First-principles data

We ran HSE06+D3(BJ) on TaHf2S3Te3 (Cm) and found that its theoretical energy gap is 0.0 eV.
When the silver cadmium gallium oxide AgCd2GaO4 (Aem2) is calculated with HSE, the theoretical energy gap is 0.6 eV.